Calculated properties

Within ωB97M-V/SMD//B3LYP-D4, the aqueous cleavage of the Si-O bond of Si(CH3)2-O in the ring Si(CH3)2O(SiH2O)3 (a cluster model of a low-k organosilicate) by acid hydrolysis with H3O⁺ (3 extra explicit H2O, [etchant] = 1 M, associative pathway) (remark: this method missed its lab check; in ωB97M-V/SMD it lies below a neighboring minimum, so is no barrier from that side; probably too high, as the hydronium must stay beside the bond) is found to have a ΔG‡ of the second TS (Si–O scission with H transfer, 25 °C) measured from the separated reactants of 98.6 kJ/mol.
Within r2SCAN-D4/SMD//B3LYP-D4, the aqueous Sn(OH)-OSnOH + HCl reaction (Sn–O cleavage, SnO cluster model) (route starting with metal binding of the new group, in 1 M pre-associated etchant with 3 extra explicit solvent waters) (remark: this method missed its lab check; no saddle was found, so a constrained structure stands in for it; includes the metal's uptake of water; the metal may hold too few waters; forms with a further bridge, which can be much lower, were left out) is found to have a Gibbs free energy of TS2 (Sn–O bond cleavage) relative to the separated reactants at 25 °C of -105.2 kJ/mol.
the rupture of the Si–N linkage of Si(NH2)(OH)2-NHSiH3, a molecular model of silicon nitride, by HF together with HCl in aqueous medium (3 more waters included explicitly, 1 mol dm⁻³ etchant with its components already associated, proceeds associatively) was studied in PBE0-D3(BJ)/SMD//B3LYP-D4 (remark: this method missed its lab check; in ωB97M-V/SMD it lies below a neighboring minimum, so is no barrier from that side), where its relative Gibbs energy of TS2 (hydrogen transfer, 25 °C, separated reactants as zero) equals -50.9 kJ/mol.
the oxidation of the Si-Si bond in the silicon cluster model SiF3-SiH3 by aqueous H2O2/NH3 (1 mol dm⁻³ preassociated etchant, 3 further water molecules treated explicitly, oxidation in more than one elementary step) was studied in LC-ωPBE-D3(BJ)/SMD//B3LYP-D4 (remark: this method missed its lab check; in ωB97M-V/SMD it lies below a neighboring minimum, so is no barrier from that side), where its relative Gibbs energy of TS2 (hydrogen transfer, 25 °C, separated reactants as zero) equals 28.1 kJ/mol.